BiSe2 (No. 12) by DFT-HSE06 -> calculated direct band gap 1.09 eV, calculated band gap with SOC 0.62 eV, calculated minimum vertical band gap in the presence of SOC 0.68 eV
LaYCrN4 (No. 11) by DFT-HSE06 -> calculated direct band gap 2.45 eV, calculated band gap with SOC 2.41 eV
BaCu2AlS4 (No. 23) by DFT-HSE06 -> calculated direct band gap 0.89 eV
Cs2ZnPo2 (No. 72) by r²SCAN+rVV10 -> calculated direct band gap 1.89 eV, calculated band gap with SOC 1.25 eV
Li6AmO6 (R-3m) by DFT-HSE06 -> calculated direct band gap 2.50 eV
Li8IrO6 (No. 148) by GW (G0W0 from HSE06) -> calculated direct band gap 2.63 eV, Z factor at the valence band edge 0.78, Z factor at the conduction band edge 0.78
Na2HgMnI6 (R3) by r²SCAN+U+rVV10 -> calculated direct band gap 2.02 eV, calculated band gap with SOC 1.80 eV
Ca6Sn2NF (No. 225) by DFT-HSE06 -> calculated direct band gap 0.61 eV, calculated band gap with SOC 0.49 eV, calculated minimum vertical band gap in the presence of SOC 0.49 eV